First-principles data

## AgFeLa3 [C2/m, #12]
r²SCAN results
Drude plasma energy ħΩ_p: 2.04 eV
rms Fermi velocity ⟨v_F²⟩^(1/2): 2.36 ×10⁵ m/s
product of resistivity and mean free path: 30.2 ×10⁻¹⁶ Ω m²
min. plasma freq.: 1.90 eV
maximum plasma frequency: 2.12 eV
best-axis ρλ: 27.4 ×10⁻¹⁶ Ω m²